Computed values

Task: estimate the r2SCAN result for ZnP4 [P41212].
Answer: K_0 71 GPa

Q: What does r2SCAN give for NdOs4Sb12 [Im-3]?
A: The K_0 is 110 GPa.

Q: What does r2SCAN give for Ge5SeS4 [C2/m]?
A: The K_0 is 56 GPa.

Task: estimate the r2SCAN result for PrNiSb2 [P4/nmm].
Answer: K_0 75 GPa